Within HISS, O interstitial in the interfacial region of amorphous Al2O3 on the (-201) surface of β-Ga2O3 (0.7 Å into the β-Ga2O3 from interface 1, bonded to 3 Ga at charge +1, bonded to 3 Ga at charge -2) (remark: one site in one model; shallow levels aren't counted; the defect moves or rebonds away from this site; its depth differs with its charge) is found to have a thermodynamically stable charge state with Fermi level at the valence band edge of β-Ga2O3 of 1 e and a stable charge state at E_F = CBM of β-Ga2O3 of -2 e. a Ga vacancy with added H near the interface of amorphous SiO2 on β-Ga2O3(-201) (2.5 Å into β-Ga2O3 from interface 1) was studied in r2SCAN (remark: one site in one model; shallow levels aren't counted; includes a wider rearrangement of the stack), where its thermodynamically stable charge state with Fermi level at the valence band edge of β-Ga2O3 equals 2 e and its stable charge state at E_F = CBM of β-Ga2O3 equals -2 e.